First-principles data

When Ti₂AlN (0001) on a GaGeTe (0001) substrate is calculated with r2SCAN+rVV10 with HSE06 band edges (remark: this method failed a lab check: a barrier's change between two metals on one substrate), the n-type barrier height is 0.439 eV and the p-type barrier height is 0.365 eV.
We ran r2SCAN+rVV10 with HSE06 band edges on P63/mmc Zr(10-10) on P4/nmm WO3(001) (remark: this method failed a lab check: a barrier's change between two metals on one substrate) and found that its n-type barrier height is -0.843 eV and its p-type barrier height is 2.51 eV.
We ran r2SCAN+rVV10 with HSE06 band edges on PtSn (10-10) on an AgGaS₂ (101) substrate (remark: this method failed a lab check: a barrier's change between two metals on one substrate) and found that its n-type barrier height is 1.20 eV and its p-type barrier height is 1.07 eV.
When Au (110) on a SrF₂ (110) substrate, coincidence cell 4 is calculated with r2SCAN+rVV10 with HSE06 band edges (remark: this method failed a lab check: a barrier's change between two metals on one substrate), the n-type barrier height is 4.45 eV and the p-type barrier height is 4.62 eV.
When Zn deposited on AlSb (110) is calculated with r2SCAN with HSE06 band edges (remark: this method failed a lab check: a barrier's change between two contacts on one III–V crystal; this method failed a lab check: a barrier's change between two nitrides or other such compounds on Si or Ge), the n-type barrier height is 0.984 eV and the p-type barrier height is 0.587 eV.
When P63/mmc Ti2GaC(0001) on Pbcn BiVO4(010) is calculated with r2SCAN+rVV10 with HSE06 band edges (remark: this method failed a lab check: a barrier's change between two metals on one substrate), the n-type barrier height is 0.334 eV and the p-type barrier height is 3.22 eV.
When Mo₂N (001) on a HgCdTe₂ (001) [zincblende (100)] substrate is calculated with r2SCAN+rVV10 with HSE06 band edges (remark: this method failed a lab check: a barrier's change between two metals on one substrate), the n-type barrier height is -0.337 eV and the p-type barrier height is 0.770 eV.
We ran r2SCAN+rVV10 with HSE06 band edges on YGe (001) on a MgO (100) substrate (remark: this method failed a lab check: a barrier's change between two metals on one substrate) and found that its n-type barrier height is 2.41 eV and its p-type barrier height is 4.29 eV.